Computed values

amorphous In-Ga-O with In:Ga = 1:2, Ga atom (bonded to 4 O at 1.79 to 1.91 Å), defect-free, quenched sample 8 by HSE06 on r²SCAN geometries (remark: such values missed their lab check; a learned potential made the glass; the sign means little, as η is near 1) -> nuclear quadrupole coupling constant C_Q of ⁷¹Ga 12.1 MHz
3C-SiC (F-43m), Fe on Si's site, 3C polytype, charge -1, spin 5/2, about Td symmetry, nucleus: Si with 4 C at 1.85 to 1.89 Å, 3.08 Å from the atom with the most spin, mean of 12 alike by r²SCAN on HSE06 geometries (remark: the isotropic part lacks core polarization) -> isotropic part of the ²⁹Si hyperfine tensor -4.50 MHz, ²⁹Si anisotropic hyperfine parameter b (with A∥ = a + 2b) -0.57 MHz
ordered Hf0.5Zr0.5O2 (Pc), magnesium-silicon pair (Mg_Hf–Si_Hf), polar orthorhombic phase, Hf and Zr in alternate (001) planes, charge -1, spin 1/2, about C1 symmetry, nucleus: O with 1 Si at 1.60 Å and 1 Zr at 2.20 Å, 2.72 Å from the atom with the most spin by r²SCAN on HSE06 geometries (remark: this charge is never the stable one; in a test radical the isotropic part was over 25% off the all-electron value) -> ¹⁷O Fermi contact term -11.9 MHz, uniaxial hyperfine constant b of the oxygen-17 nucleus (A∥ = a + 2b) -8.87 MHz
V2N (P-31m), B trapped at a vacancy of N, the lowest of the inequivalent N sites by RPBE on rescaled r²SCAN geometries (remark: not checked against measurements; the lowest interstitial has a host atom off its site, which may take a high barrier to reach; in the undisturbed crystal it would dissolve less, bind to vacancies more strongly and perhaps move faster) -> log₁₀(N_vac/N_host) for a trapped B fraction of 0.5 at T = 100 °C -25.4, log₁₀(N_vac/N_host) for a trapped B fraction of 0.5 at T = 400 °C -14.2, log₁₀(N_vac/N_host) for a trapped B fraction of 0.5 at T = 800 °C -9.0
Si(100)-(2×1), with one H on each dimer atom, band of the symmetric C-H stretch of CH3 bonded to C (4 modes per cell) at the reacting site after the step Si-H* + Ir(acac)3 → Si-Ir(acac)2* + Hacac, 1.2 nm² cell by PBEsol (remark: the product may have lower forms) -> intensity-weighted mean harmonic frequency 2948 cm⁻¹
isolated Cl atom adsorbed on bare α-SiO2(0001) terminated by Si–O–Si siloxane bridges by transition-state theory on r²SCAN+rVV10 (remark: this method missed its lab check on barriers; the search for paths was incomplete; the prefactor is assumed, and may be tenfold off; only a scale, as the barrier is under 3 kT) -> rate constant k_hop(25 °C) per path, easiest direction 4.4e+11 s⁻¹, rate constant k_hop(100 °C) per path, easiest direction 9.4e+11 s⁻¹, rate constant k_hop(250 °C) per path, easiest direction 2.4e+12 s⁻¹, rate constant k_hop(400 °C) per path, easiest direction 4.3e+12 s⁻¹
reaction SiH2Cl2* → SiH2Cl* + Cl* on Si-terminated IrSi(011) (axes b < a < c) precovered with 2.5 CH2CHCH2 per nm², 1.57 nm² cell by optB88-vdW//rev-vdW-DF2 (remark: the same calculation in rev-vdW-DF2 missed its lab check on clean surfaces' barriers; DFT didn't follow the whole path) -> intrinsic activation energy of the surface step, from the adsorbed reactant 0.53 eV, Ea,rev (from separately adsorbed products) 2.06 eV, Ea,app (from the gas-phase reactant) 0.04 eV
reaction Pt(CH3)2(cod)* + O* → Pt(CH2)(CH3)(cod)* + OH* on Pt(111), cod: 1,5-cyclooctadiene by r²SCAN+rVV10//rev-vdW-DF2 (remark: the same calculation in rev-vdW-DF2 missed its lab check; a lower path, on which other bonds change too, may exist; a much lower path may exist) -> reaction barrier referenced to the separately adsorbed reactants 1.77 eV